Simulation summary

[HSE] O vacancy near the interface of SiO2 on Si0.75Ge0.25(110) strained to Si, 2-coordinate site (bonded to Si) in a-SiO2, 4.3 Å away from interface 1, electron chemical potential at the Si0.75Ge0.25 VBM, O2 molecules as reservoir (remark: one site in one model; not checked against measurements): E_f (q = +2) = 8.64 eV, E_f (q = +1) = 8.10 eV, E_f (q = 0) = 5.43 eV
[HSE] oxygen vacancy (V_O) in amorphous indium germanium oxide with In:Ge = 5:1, mean over sites, E_F = E_c, versus ½O2 (remark: a learned potential made the glass; not checked against measurements; some of its traps are shallow in r2SCAN, and may ionise in a larger cell; at some sites another trap is over 1 eV lower): E_f (q = 0) = 3.04 eV
[rev-vdW-DF2] CH2C on Al/Rh-terminated RhAl(110) with 4.9 preadsorbed AlCl per nm², cell cross-section 1.01 nm^2 (remark: this method missed its lab check on clean surfaces): energy of formation from CH4(g) and H2(g) = 2.84 eV, ΔΔE_ads vs. clean surface (positive = weaker binding) = 0.20 eV
[HSE] As-vacancy defect near the interface between Al2O3 and In0.5Ga0.5As(110), 0.6 Å into the In0.5Ga0.5As from interface 1, the upper (110) face of In0.5Ga0.5As against Al2O3, at a site bonded to 1 Al + 2 Ga + 1 In, Fermi level at the VBM of In0.5Ga0.5As, against grey As (remark: one site in one model; includes a wider rearrangement of the stack; not converged with the cell's size; not checked against measurements): E_f (q = -1) = 1.19 eV
[rev-vdW-DF2] Al(CH3)2Cp adsorbed on Al-terminated D023-ZrAl3(110) (remark: this method missed its lab check; some starts fell apart, so it may be short-lived): formation energy (against Al(CH3)2Cp(g)) = -1.44 eV, formation energy referenced to solid Al and gas-phase CH4 and H2 = 5.60 eV
[optB88-vdW//rev-vdW-DF2] adsorbed NH2NH on Rh(111) bearing 1.3 preadsorbed 1,1,1,5,5,5-hexafluoroacetylacetonate (hfac) groups per nm², 1.57 nm² cell, hfac: hexafluoroacetylacetonate (remark: the same calculation in rev-vdW-DF2 missed its lab check on clean surfaces): energy of formation from NH3(g) and H2(g) = 0.11 eV
[RPBE//rev-vdW-DF2] SiH2I adsorbed on Si-terminated tetragonal WSi2(112) precovered with 6.4 Br per nm², 1.24 nm² cell (remark: the same calculation in rev-vdW-DF2 missed its lab check on clean surfaces; the surface itself rearranges; the layer rearranges into a higher form than its reference, and a lower one may exist; the layer has a lower arrangement that the search missed): formation energy w.r.t. SiH4(g) + HI(g) + H2(g) = 0.86 eV
[optB88-vdW//rev-vdW-DF2] SiHI2 adsorbed on Si-terminated MnP-type RhSi(011) (axes b < a < c) precovered with 8.8 Cl per nm², 1.58 nm² cell (remark: the same calculation in rev-vdW-DF2 missed its lab check on clean surfaces): formation energy w.r.t. HI(g) + SiH4(g) + H2(g) = -2.46 eV
[optB88-vdW//rev-vdW-DF2] cyclo[C(O)CCHCHCCCH2CH2]* on Ir(100) (remark: the same calculation in rev-vdW-DF2 missed its lab check): formation energy w.r.t. H2O(g) + CH4(g) + H2(g) = 7.29 eV
[r²SCAN] interstitial O near the interface of Al2O3 on Ga-terminated GaAs(001), 8.1 Å into the GaAs from interface 2, the lower cation-terminated (001) face of GaAs against Al2O3, bonded to 1 As + 1 Ga at charge 0, bonded to 4 Ga at charge -2, Fermi level at the VBM of GaAs, against O2 molecules (remark: one site in one model; not checked against measurements): E_f (q = 0) = -0.98 eV, E_f (q = -2) = 0.86 eV
[HSE] substitutional Zn on an Al site near the amorphous Al2O3/amorphous InGaZnO4 interface, 0.9 Å into the amorphous Al2O3 from interface 1, at a site bonded to 4 O, Fermi level at the VBM of amorphous InGaZnO4, against hcp Zn and fcc Al (remark: one site in one model; a hybrid's energy for a metal is a doubtful reference; not checked against measurements): E_f (q = -1) = 6.92 eV
[HSE] Ag interstitial near the amorphous Al2O3/amorphous InGaZn4O7 interface, 0.1 Å into the amorphous InGaZn4O7 from interface 1, bonded to 4 O at charge +3, bonded to 4 O + 1 Zn at charge +1, Fermi level at the VBM of amorphous InGaZn4O7, against fcc Ag (remark: one site in one model; not converged with the cell's size; its depth differs with its charge; a hybrid's energy for a metal is a doubtful reference; not checked against measurements): E_f (q = +3) = -1.76 eV, E_f (q = +2) = -1.22 eV
[HSE06+D3(BJ)] O vacancy near the a-Al2O3/monolayer-MoS2 interface, site with bonds to 3 Al in the amorphous Al2O3 layer, 6.3 Å from interface 2, E_F at the top of the monolayer MoS2 valence band, with respect to O2 molecules (remark: one site in one model; includes a wider rearrangement of the stack; not converged with the cell's size; a lower structure may be missing; not checked against measurements): E_f (q = +2) = -1.09 eV
[r2SCAN+rVV10//rev-vdW-DF2] atomic H on the (110) facet of IrAl terminated by both Al and Ir, precovered with 2.9 CH2CHCH2 per square nanometre, cell cross-section 1.02 nm^2 (remark: the same calculation in rev-vdW-DF2 missed its lab check on clean surfaces): energy of formation from H2(g) = -0.83 eV, ΔΔE_ads vs. clean surface (positive = weaker binding) = -0.09 eV
[rev-vdW-DF2] Pt(C2H5)F5 adsorbed on Pt(111) (remark: this method missed its lab check): formation energy w.r.t. Pt(s) + CH4(g) + HF(g) + H2(g) = 4.82 eV
[HISS] O-vacancy defect near the interface between Al2SiO5 and GaN(0001), 4.0 Å into the amorphous Al2SiO5 from interface 1, the Ga face, (0001), of GaN against Al2SiO5, at a site bonded to 2 Al + 1 Si, Fermi level at the VBM of GaN, against O2 molecules (remark: one site in one model; a nearby site is lower; a lower state of another sort isn't counted; includes a wider rearrangement of the stack; not checked against measurements): E_f (q = +1) = 3.87 eV